DFT (r2SCAN) predicts that a GaNaCs2OS2(100) slab [P21/c, No. 14] has a surface energy of 0.28 J/m². DFT (r2SCAN) predicts that a chalcopyrite MgGeP2(116) slab (remark: may be polar) has a surface energy of 0.89 J/m². HSE06, with a core hole and no reference gives CsW6Sb2O26N [R3, No. 146] (element: O) a mean O 1s binding energy with a core hole in HSE06 of 527.31 eV. isotropic Eliashberg theory in PBEsol predicts that Sc3BN [R-3m, No. 166] has a superconducting temperature by isotropic Eliashberg theory of 0.0 K. DFT (r2SCAN) predicts that BiInAuPt [Pmm2, No. 25] has a volume of 22.8 Å³ per atom. r2SCAN+rVV10 gives La3SrTe4 [Pm-3m, No. 221] a ratio of the second-greatest to the greatest of the three principal plasma energies of 1, a share of sunlight that a flat surface absorbs of 59 %, a transmittance of daylight through a film 200 nm thick of 8 %, a plasmonic quality −ε1/ε2 at 555 nm of 0.00, a reflectance at 555 nm of 9 % and a contrast of the reflectance between polarisations at 555 nm of 0 points. hybrid DFT (HSE06) gives AlMg2LiSe4 [I-42m, No. 121] a calculated least direct gap of 3.83 eV, a calculated band gap with spin-orbit coupling of 3.72 eV, a density of 3.32 g/cm³ and an energy above competing phases of 5 meV/atom. DFT (r2SCAN) gives IrYTeS2 [Pnma, No. 62] a density of 7.57 g/cm³, an energy above competing phases of 234 meV/atom and a cohesive energy of 5.04 eV/atom. DFT (r2SCAN) predicts that Mo4Ta5B2 [Cmmm, No. 65] has a calculated band gap of 0.00 eV. DFT (r2SCAN) predicts that hauerite (MnS2) [Pa-3, No. 205] has a shear modulus of 39 GPa and a Young's modulus of 98 GPa. r2SCAN+U gives VKO2 [C2/m, No. 12] a bulk modulus of 119 GPa. r2SCAN+rVV10 predicts that a CuNdCsTe3(152) slab [Cmcm, No. 63] has a work function of 4.17 eV. AMSET without the carriers' screening of phonons (r2SCAN's bands fitted to HSE06's, with spin-orbit coupling) gives Bi3MgSrLi5 [R3m, No. 160] (temperature: 600, bands: hse06, carriers: electrons, doping: 19) a Seebeck coefficient with 10¹⁹ electrons per cm³ at 600 K by AMSET of -370 μV/K, a peak power factor with electrons at 600 K by AMSET of 25.7 μW/(cm K²), a peak power factor with electrons at 600 K by AMSET along the best axis of 37.3 μW/(cm K²), a ratio of the best axis's peak power factor with electrons at 600 K by AMSET to the worst axis's at that doping of 14.3 and a peak figure of merit with electrons at 600 K for an assumed lattice of 0.93. DFT (r2SCAN) predicts that a Tc5Si3(110) slab [P4/mmm, No. 123] has a work function of 4.54 eV. hybrid DFT (HSE06) predicts that ZrWRe2N6 [Cmcm] (temperature: 300) has a share of the heat-carrying phonons' scattering that is by four-phonon collisions at 300 K by the Boltzmann equation in HSE06 of 4.4 % and a free path beyond which half of the heat is carried at 300 K by the Boltzmann equation in HSE06 of 90.9 nm. DFT (r2SCAN) gives TaW2GeSi5 [C2] an energy of formation of -0.23 eV per atom.